Formula & Space group & Theory & Formation energy [eV per atom] \\
\hline
Ti2VMo2 & R-3m & DFT (r2SCAN) & -0.07 \\
V2NbB6 & P6/mmm, No. 191 & DFT (r2SCAN) & -0.76 \\